Calculated properties

At the r²SCAN+SOC level, Hf6AlInP2 (Amm2) (remark: doubtful: it includes the strain energy of another functional's geometry) shows an energy of mixing from Hf3AlP and Hf3InP in the Cmcm structure of -4.253 meV/atom.